First-principles data

According to PBEsol, AuBa2O2Cl (R-3m) has a cell volume per atom of 25.2 A^3/atom.
According to vdW-DF-cx, zinc-blende SiGe has a cell volume per atom of 21.9 A^3/atom.